Calculated properties

With r2SCAN0, we obtain for Cd3ZnSeTe3 (#156) a theoretical E_g of 2.21 eV.

Calculations on RhCuAl4 (#12) with HSE06 yield a theoretical E_g of 0.00 eV.